- Zr2RhAu (space group Amm2): r2SCAN meta-GGA interband imaginary permittivity ε″ at 0.5 eV 78, interband imaginary permittivity ε″ at 0.75 eV 56, interband imaginary permittivity ε″ at 1 eV 44, interband imaginary permittivity ε″ at 1.25 eV 34, interband imaginary permittivity ε″ at 1.5 eV 25, interband imaginary permittivity ε″ at 2 eV 18